When a neutral cadmium interstitial in ordered CdSe0.2Te0.8 [#119] (30-atom cell, μ_i = μ_i(pure element)) is calculated with AM05 (remark: doubtful: it includes the strain energy of another functional's geometry), the formation energy is 1.62 eV.
We ran PBEsol+D3(BJ) on a slab model of the (010) surface of Mg3Ga2Al (thickness ≈ 7 Å, indexed as {001} in the underlying tetragonal cell, In substituted for the outermost Mg) and found that its calculated band gap is 0.00 eV.